Simulation summary

Within HSE06 on r²SCAN geometries, F on C's site at the C core of the Lomer edge dislocation in SiC (F-43m) (Burgers vector 1/2⟨110⟩, line along ⟨110⟩, glide plane (001), core structure: 5/7 ring, one defect per 12.3 Å of line) (remark: not checked against measurements; the crystal between the cell's cores is strongly sheared) is found to have a most stable charge state (at the core, Fermi level at mid-gap) of 1 e, a most stable charge state (in the bulk, Fermi level at mid-gap) of 2 e, a transition level above the bulk valence band (+3/+1, at the core) of 0.52 eV, a transition level above the bulk valence band (+1/0, at the core) of 1.75 eV, a transition level above the bulk valence band (+3/+2, in the bulk) of 1.09 eV and a transition level above the bulk valence band (+2/+1, in the bulk) of 1.24 eV. Within rev-vdW-DF2, the band of the twist of CH2 bonded to C and N (mixed with the bend of OH bonded to Si; the higher in wavenumber of 2 such; one mode per cell) at the reacting site after the step O-H* + SiMe3(NC4H8) → O-SiMe2(NC4H8)* + CH4 on a-SiO2 with 4.1 surface OH sites per nm² (computational cell 1.5 nm² in area) (remark: such values missed their lab check in r2SCAN+rVV10; one small patch, and a learned potential made the glass; the product may have lower forms) is found to have a harmonic wavenumber of 1222 cm-1. The removal of one surface atom as Si(g) on initially bare Si(100), with buckled dimers (p(2×2)), after adsorbing 3.4 N per nm² (1.18 nm² cell) was studied in RPBE//r²SCAN+rVV10 (remark: not checked against measurements; a rebuilt layer, which a real surface needn't reach; an upper bound), where its removal energy (at the easiest site found, with any ligands taken from the surface) equals 4.93 eV. Within r²SCAN+rVV10, antipolar orthorhombic (Pbca) ZrO2 with S on 6.25% of the anion sites (fully relaxed Zr32O60S4 supercell) (remark: not checked against measurements) is found to have a shortest edge of the pseudocubic cell of 5.083 Å, a middle edge of the pseudocubic cell of 5.137 Å and a longest edge of the pseudocubic cell of 5.341 Å. Within r²SCAN+rVV10 on r²SCAN geometries, interstitially incorporated Ga in amorphous LaAlO3 (q = +1, midgap Fermi level, mean over the most stable site in each supercell) (remark: not checked against measurements; a learned potential made the glass) is found to have a solution energy (against bulk Ga) of 0.37 eV and a solution energy (against a free Ga atom) of -2.66 eV. Within PBE0-D3(BJ)//ωB97X-D3(BJ), the gas-phase ion-pair formation e⁻ + TiCl3(Me-amd) → TiCl2(Me-amd)⁺ + Cl⁻ + e⁻ (Me-amd: N,N'-dimethylacetamidinato) (remark: not checked against measurements) is found to have a thermochemical threshold energy at 0 K of 6.59 eV. Within HSE06 on r²SCAN geometries, AlP (space group F-43m) doped with C to 1.5×10²¹ cm⁻³ (6.25% substitution of Al) (regularly spaced neutral dopants, constrained to the pristine r2SCAN cell, no SO coupling) (remark: not checked against measurements) is found to have a calculated band gap of the undoped host of 2.284 eV. Within r²SCAN+rVV10, one Cs atom on free-standing graphene with a divacancy whose 4 rim atoms are alternately substituted by N and O (at the energy maximum along the penetration reaction coordinate) is found to have a distance from the sheet's mid-plane of 0.20 Å, a Bader charge of Cs of 0.88 e, a Hirshfeld moment of Cs of 0.13 μB, a net spin moment of 1 μB, a shortest Cs-N distance of 2.50 Å and a shortest Cs-C distance of 2.62 Å. A complex of a substitutional F impurity at the O site and a substitutional La impurity at the Hf site in ferroelectric orthorhombic HfO2 (charge -1, spin 1/2, on the O site with 3 Hf at a mean 2.10 Å, about C1 symmetry, nucleus: Hf with 7 O at 2.05 to 2.25 Å, 3.14 Å from the atom with the most spin) was studied in DD-PBE0 on HSE06 geometries (remark: this charge is never the stable one; the electron may be partly the host's own), where its net spin on the atom (in its Voronoi cell) equals 0.220 electrons. Within r²SCAN+rVV10, rock salt-type Al0.67Sc0.33N:Zn,Ti (2.08% Zn, 2.08% Ti, relative to all cations) (zero pressure, one Al30Sc16TiZnN48 SQS) is found to have an effective coordination number of Ti of 5.9, a mean bond length of Ti of 2.069 Å, an effective coordination number of N of 5.8 and a mean bond length of N of 2.099 Å. Within r²SCAN+rVV10, W/Al(111) (single adatom, 3% biaxial compression) (remark: this method missed its lab check on metal adatoms; a lower site may have been missed; the adatom is metastable, as it's lower once it enters or rearranges the surface) is found to have an adsorption energy from the free atom (negative if bound) of -4.013 eV. Within PBEsol on HSE06 geometries, Mn on Ga's site next to a vacancy of N in wurtzite GaN (P63mc) (charge +3, spin 2, about Cs symmetry, nucleus: N with 1 Mn at 1.91 Å and 3 Ga at 1.97 to 1.99 Å, 1.91 Å from the atom with the most spin) is found to have an isotropic ¹⁴N hyperfine coupling a of -1.66 MHz, an axial ¹⁴N hyperfine coupling b (A∥ = a + 2b) of -1.14 MHz, a quadrupole coupling eQVzz/h of ¹⁴N of 0.75 MHz and a net spin on the atom (in its Voronoi cell) of 0.013 electrons.